Calculated properties

Ga2PAs [Cmm2] by LDA → average electron effective mass 0.06 m_0
ordered Cd0.5Zn0.5WO4 [P2] by PET-OMAD-S (machine-learned potential) → mean atomic volume 11.8 Å³/atom